Computed values

[r²SCAN] InAl3As4 (P-43m), Sc on In's site, an ordered alloy: dNN(Sc–As) at q = 0 = 2.61 Å, off-centre displacement of the Sc atom at charge 0 = 0.01 Å